Calculated properties

compound; symmetry; system; theory; remark; result
vapor-phase conversion of Rh(C2H5)Cl2 and Zn(C2H5)2 into Rh(C2H5)2Cl and Zn(C2H5)Cl by exchange of ligands; -; -; ωB97X-D3(BJ); a ground state's spin is unsure; "Δ_rS(298 K, 1 bar) -14.0 J/(mol K); ΣZPE(products) − ΣZPE(reactants) 3.1 kJ mol⁻¹"
elementary step Co(CO)3(NO)* → Co(CO)3* + NO* on CoSi(100) (Co/Si termination) precovered with 12.8 H per nm²; -; periodic surface cell of 1.17 square nanometres; harmonic transition-state theory on optB88-vdW//rev-vdW-DF2; "the same calculation in rev-vdW-DF2 missed its lab check on clean surfaces' barriers; the layer rearranges into a higher form than its reference, and a lower one may exist; only an estimate, as no saddle converged; may be too fast, as any rise to the separated fragments isn't counted; further bonds break past the saddle"; log10(reaction probability per collision from the gas) at 300 °C, site blocking by the layer ignored -7.0
H2O on the Ru(10-15) surface at a p-cymene precoverage of 0.6 molecules nm⁻²; -; 1.69 nm² cell, cymene: p-cymene; RPBE//rev-vdW-DF2; "the same calculation in rev-vdW-DF2 missed its lab check on clean surfaces; the search may have missed a lower arrangement of the layer"; E_ads (negative if bound) -0.40 eV
a-GaZnO (Ga:Zn = 1:1); -; "Zn atom (bonded to 4 O; 2.52 Å from the defect) at interstitial H (charge -1; as a hydroxyl; nearest metals Zn at 2.2 Å, Zn at 2.3 Å, Zn at 2.4 Å, Zn at 2.5 Å and Zn at 2.8 Å)"; HSE06 on r2SCAN geometries; "such values missed their lab check; a learned potential made the glass; metals trap two of the electrons; includes a lasting rearrangement of the glass; the sign means little, as η is near 1"; QCC C_Q for Zn-67 -14.5 MHz
amorphous In2O3; -; "In atom (with a share of the trapped electrons; neighbours O at 2.16, 2.17, 2.18 and 2.26 Å; nearest metal In at 2.92 Å; 2.58 Å from the defect) at interstitial H (charge -1; as a hydroxyl; nearest metals In at 2.6 Å, In at 2.7 Å, In at 2.7 Å, In at 2.7 Å and In at 2.9 Å)"; HSE06 on r2SCAN geometries; "such values missed their lab check, which had only other elements; a learned potential made the glass; it may ionize in a larger cell; metals trap two of the electrons, and in HSE06 such forms are almost never as stable as charge +1; the sign means little, as η is near 1"; "¹¹⁵In NQCC (C_Q) 181 MHz; asymmetry parameter of the nuclear quadrupole interaction 0.97"
V_Ge center in the near-interface region of SiO2-on-Si0.75Ge0.25(110) with Si0.75Ge0.25 strained in plane to Si; -; Si0.75Ge0.25 side of interface 2, depth 4.6 Å, 4 Si first neighbours; HSE06; "one site in one model; one charge is only metastable; a nearby site is lower; a lower state of another sort isn't counted; includes a wider rearrangement of the stack; the carrier is trapped on other atoms nearby; its rebonding leaves an atom further out short of a bond; this method missed its lab check"; "(-1/-2) charge transition level above the a-SiO2 VBM 2.73 eV; depth of the (-1/-2) defect level below the conduction band edge of amorphous SiO2 4.74 eV"
magnesium-doped ZrO2, antipolar orthorhombic phase (Pbca), 6.25% of cation sites doped, 3.12% of oxygen sites vacant as compensation; -; film constrained in plane to the (111) net of the polar phase, biaxially strained by -2%, own lowest-energy orientation, alloy modeled by one Zr30Mg2O62 SQS; r2SCAN+rVV10; -; "average volume per cation 33.13 Å³; mean in-plane stress (tensile positive) -4.3 GPa"
β-Si3N4(0001) functionalized with 6.0 Cl/nm² and 6.0 NH/nm²; -; recoil ejection of SiCl from the surface, recoil group: whole SiCl, direction: outward normal, Si-N bonds to surface: 3, depth of group's Si below highest atom: 1.80 Å, cell: 1.50 nm², temperature: 0 K; r2SCAN molecular dynamics; "not checked against measurements; it's so stretched that it may come apart"; estimated final outward KE of escaped SiCl following a recoil of 35.09 eV 14.11 eV
amorphous In-Ga-Zn-O (In:Ga:Zn = 3:1:1); -; "Zn atom (neighbours O at 1.96, 1.99 and 2.04 Å; H at 1.60 Å; nearest metal In at 3.06 Å; 1.6 Å from the defect) at an O vacancy holding one H (charge -1; as H on metal; the missing O was bonded to 2 In and 2 Zn; nearest metals Zn at 1.7 Å, In at 2.2 Å, Zn at 2.3 Å, In at 2.6 Å and Zn at 3.7 Å)"; HSE06 on r2SCAN geometries; "such values missed their lab check; a learned potential made the glass; it may ionize in a larger cell; metals trap two of the electrons, and in HSE06 such forms are almost never as stable as charge +1; the sign means little, as η is near 1"; "QCC C_Q for Zn-67 -20.5 MHz; asymmetry parameter of the nuclear quadrupole interaction 0.98"
C vacancy near the 4H-SiC/nitrided SiO2 interface, polar faces; -; 3.8 Å into the 4H-SiC from interface 1, the Si face, (0001), of 4H-SiC against nitrided SiO2, at a site bonded to 4 Si, Fermi level at the VBM of 4H-SiC, against graphite; r2SCAN; "one site in one model; not checked against measurements"; "formation energy of the +2 charge state 2.48 eV; formation energy of the +1 charge state 3.50 eV; formation energy of the 0 charge state 4.81 eV; formation energy of the -1 charge state 6.97 eV; formation energy of the -2 charge state 9.02 eV"
alpha-alumina; R-3c, no. 167; pair made of a C-on-Al substitution and a Zr-on-Al substitution, charge -1, spin 1/2, about C1 symmetry, nucleus: O with 3 Al at 1.76 to 1.84 Å, 2.49 Å from the atom with the most spin; PBEsol on HSE06 geometries; this charge is never the stable one; "¹⁷O isotropic hyperfine coupling constant -39.2 MHz; ¹⁷O anisotropic hfi parameter (A∥ − a)/2 -8.03 MHz; ¹⁷O nuclear quadrupole coupling e²Qq/h 2.21 MHz; site spin magnetisation (Voronoi-cell integration) 0.052 electrons"
orthorhombic Cu3Sn; Pmmn, no. 59; D0a, cell axes b < c < a, [001] uniaxial tensile loading, transverse and shear stresses relaxed; r2SCAN; -; "separation of the neighboring copper atoms pulled apart most under tensile loading to 12.5% strain 3.446 Å; separation of the neighboring copper atoms pulled apart most under tensile loading to 15% strain 3.540 Å; separation of the neighboring copper atoms pulled apart most under tensile loading to 16.2% strain 3.589 Å; separation of the neighboring copper atoms pulled apart most under tensile loading to 17.5% strain 3.638 Å"
gas-phase ligand exchange MoO2(acac)2 + SiH3N(CH3)2 → MoO2(N(CH3)2)(acac) + SiH3OC(CH3)(CHC(CH3)(O)); -; acac: acetylacetonate; PBE0-D3(BJ)//ωB97X-D3(BJ); not checked against measurements; singlet TS enthalpy at 298 K with respect to the isolated reactants (step 1 of 2) 78.1 kJ mol⁻¹
zinc-blende aluminum antimonide; -; C-on-Al substitution, -1 charge state, 1 × 10²⁰ defects per cm³, excluding phonon scattering by free carriers; PBEsol (partly with r2SCAN force constants) + T-matrix and Boltzmann transport; "the same calculation in r2SCAN missed its lab check on dopants that give free carriers; the defect's scattering is probably a little low; from a small supercell, whose images affect the defect strongly"; "lattice contribution to thermal conductivity at room temperature including boundary scattering with L_b = 20 nm 4.19 W/mK; lattice contribution to thermal conductivity at room temperature including boundary scattering with L_b = 100 nm 8.90 W/mK; lattice contribution to thermal conductivity at room temperature including boundary scattering with L_b = 1000 nm 16.6 W/mK"
wurtzite zinc oxide; -; pair made of an Ag-on-Zn substitution and an Al-on-Zn substitution, charge +1, C1 symmetry, local vibrational mode: the 3rd highest of 8; PBEsol at r2SCAN's lattice; its lab check passed, but had no case like this; harmonic frequency 652 cm-1
CoCl adsorbed on Al/Co-terminated CoAl(110) precovered with 14.3 Al per nm²; -; 0.91 nm² cell; r2SCAN+rVV10//rev-vdW-DF2; "the same calculation in rev-vdW-DF2 missed its lab check on clean surfaces; the surface itself rearranges; an adsorbed state may be short-lived; the slab's lower magnetic state isn't used"; E_form (ref. Co(s), HCl(g), H2(g)) -0.72 eV